## ScPO4 (I-4), (100) facet, 11.4 Å thick
PBE results
surface energy: 0.84 J/m²

## InAlN2 (Pmn21), (010) surface, 5.9 Å film
PBE results
work function: 4.91 eV

## W2S3Se (Cm), two-dimensional structure, 3 ML
PBE results
remark: doubtful
mean electron mass: 0.47 electron masses

## Ge3Si (P63mc)
HSE06@PBE results
computed band gap: 0.62 eV